monoclinic AlInGa2PSb3 in Pm by MS2 → theoretical electronic band gap 0.00 eV
ThIrBi in F-43m, (110) surface, 12.0 Å film by r2SCAN → surface energy σ 1.06 J/m^2